Computed values

At the HSE06 level, an O vacancy (charge +1; the missing O was bonded to 1 In and 2 Zn; nearest metals Zn at 1.9 Å, Zn at 1.9 Å, In at 2.1 Å, Zn at 3.3 Å and Zn at 3.4 Å) in amorphous In-Zn oxide (In:Zn = 1:2) (remark: not checked against measurements; a learned potential made the glass) shows an energy of charge state q minus the mean energy of states q−1 and q+1 (q is never stable when positive) of 1.00 eV.

According to HSE06, an O vacancy (charge +1; the missing O was bonded to 2 In and 1 Ga; nearest metals Ga at 1.7 Å, In at 1.9 Å, In at 2.4 Å, Zn at 3.2 Å and Zn at 3.3 Å) in amorphous InGaZnO$_{4}$ quenched at 3 K/ps (remark: not checked against measurements; a learned potential made the glass) has an energy of charge state q minus the mean energy of states q−1 and q+1 (q is never stable when positive) of 0.50 eV.

According to HSE06, an O vacancy holding one H (charge 0; as H on metal; the missing O was bonded to 2 Ga and 1 Zn; nearest metals Ga at 1.7 Å, Zn at 1.9 Å, Ga at 1.9 Å, Ga at 2.9 Å and Zn at 3.5 Å) in amorphous In-Ga-Zn oxide (In:Ga:Zn = 1:3:2) (remark: not checked against measurements; a learned potential made the glass) has an energy of charge state q minus the mean energy of states q−1 and q+1 (q is never stable when positive) of 0.34 eV.

At the HSE06 level, an O vacancy (charge +1; the missing O was bonded to 1 In and 3 Zn; nearest metals In at 2.0 Å, Zn at 2.4 Å, Zn at 2.5 Å, Zn at 2.7 Å and Zn at 3.7 Å) in amorphous multicomponent oxide with In, Ga and Zn cations in a mole ratio of 5:1:6 (remark: not checked against measurements; a learned potential made the glass) shows an energy of charge state q minus the mean energy of states q−1 and q+1 (q is never stable when positive) of 0.69 eV.

At the HSE06 level, an O vacancy holding one H (charge 0; as H on metal; the missing O was bonded to 3 Ga; nearest metals Ga at 1.6 Å, Ga at 1.9 Å, Ga at 2.1 Å, Ga at 3.6 Å and Ga at 3.6 Å) in gallium zinc oxide (amorphous, 2 Ga per 1 Zn) (remark: not checked against measurements; a learned potential made the glass) shows an energy of charge state q minus the mean energy of states q−1 and q+1 (q is never stable when positive) of 0.96 eV.

According to HSE06, an O vacancy holding one H (charge 0; as H on metal; the missing O was bonded to 1 In and 2 Ga; nearest metals In at 2.0 Å, Zn at 2.2 Å, In at 3.1 Å, Ga at 3.2 Å and Ga at 3.2 Å) in amorphous multicomponent oxide with In, Ga and Zn cations in a mole ratio of 2:3:1 (remark: not checked against measurements; a learned potential made the glass) has an energy of charge state q minus the mean energy of states q−1 and q+1 (q is never stable when positive) of 0.56 eV.

At the HSE06 level, an O vacancy (charge +1; the missing O was bonded to 2 Ga; nearest metals Ga at 1.9 Å, Ga at 2.4 Å, Zn at 2.7 Å, Ga at 2.9 Å and Zn at 3.0 Å) in amorphous multicomponent oxide with In, Ga and Zn cations in a mole ratio of 1:4:1 (remark: not checked against measurements; a learned potential made the glass) shows an energy of charge state q minus the mean energy of states q−1 and q+1 (q is never stable when positive) of 0.79 eV.